DFT results

* bare Si(100), with buckled dimers (p(2×2)), surface Si atom (bonded to 3 Si, and to Cl of the adsorbate; 0.3 Å below the adsorbate-free surface's top heavy atom; one of 2 alike) beside reacted HfCl4 (split into Cl2Hf (on Si) and 2 × Cl (on Si)), coverage 0.85 per nm²: PBEsol ΔSCF on r²SCAN+rVV10 geometries (remark: its lab check passed, but had no case like this; other products may be lower) core-level Si 2p3/2 binding energy (from the vacuum level of the adsorbate-free surface, calibrated to one measured line) 105.09 eV, core-level Si 2p3/2 binding-energy shift (relative to the substrate's own line) 0.75 eV